r2SCAN+D3(BJ) predicts that the Ca1 Mg3 Zn1(010) surface (#11) (4.3 Å slab) has a vacuum work function of 3.13 eV. r2SCAN+SOC predicts that a neutral vanadium antisite on the Mo site in a sheet of Mo1 S4 V1 (36-atom supercell) has a vacuum work function of 6.14 eV. vdW-DF2 gives the C1 N3 Ta4(11-20) surface (#187) (4.4 Å slab) a vacuum work function of 4.61 eV. r2SCAN predicts that the Ca1 Ge1 Pt1 Si2(100) surface (#107) (10.7 Å slab) has a vacuum work function of 4.08 eV. HSE06 predicts that the Al4 Cu3 Ir4 Mo1(100) surface (#5) (12.2 Å slab) has a vacuum work function of 4.63 eV. BEEF-vdW gives the Ga2 Mg6 Pt1(10-10) surface (#189) (13.4 Å slab) a vacuum work function of 3.97 eV. r2SCAN predicts that the (100) surface of TaTi2Si3 (P2/m) (11.2 Å film) has a vacuum work function of 3.45 eV. PBEsol gives the Pd2 Sb2 Sr1(100) surface (#129) (6.9 Å slab) a vacuum work function of 4.02 eV. PBEsol predicts that the Mg5 Zn4(100) surface (#139) (8.7 Å slab) has a vacuum work function of 3.48 eV. r2SCAN predicts that the Al2 Sc1(10-10) surface (#194) (9.2 Å slab) has a vacuum work function of 3.68 eV. HSE06 gives the In2 Mg1 Rh3(110) surface (#123) (9.0 Å slab) a vacuum work function of 4.35 eV. r2SCAN+rVV10 gives the (0001) surface of Mg3Pd4Al2 (P-3m1) (8.4 Å film) a vacuum work function of 3.35 eV. rev-vdW-DF2 predicts that the Ta1 Ti3(100) surface (#44) (7.0 Å slab) has a vacuum work function of 3.47 eV. r2SCAN+SOC predicts that the (101) surface of CaPd2Au4 (I4/mmm) (8.4 Å film) has a vacuum work function of 4.96 eV. HSE06 gives the Al1 Co2 Mo1(110) surface (#123) (9.5 Å slab) a vacuum work function of 4.55 eV. r2SCAN predicts that the (0001) surface of Zr3NO (R-3) (15.6 Å film) has a vacuum work function of 4.14 eV.